Within vdW-DF-C09, a neutral sodium antisite on the tin site (Na_Sn) in Na10Sn12Sr (I-43m, cubic) (46-atom cell) is found to have a total spin magnetic moment of the cell of 0.949 μ_B.

Within LDA+U, nitrogen substituting for oxygen (N_O) (site 2 of 2) in AsCuO4 (C2/c, monoclinic) (12.5% N) is found to have a total spin magnetic moment of the cell of 1 μ_B and a maximum site-projected spin moment of 0.847 μ_B.

Within TASK, the neutral fluorine self-interstitial (F_i) in Ag3F7Ti (R3m, rhombohedral) (33-atom cell) is found to have a total spin magnetic moment of the cell of 1 μ_B and a maximum site-projected spin moment of 0.242 μ_B.

A neutral hydrogen interstitial (H_i) in ordered Mg0.5Zn0.5GaAlO4 (Imm2, orthorhombic) (28-atom cell) was studied in r2SCAN, where its total spin magnetic moment of the cell equals 1 μ_B and its maximum site-projected spin moment equals 0.327 μ_B.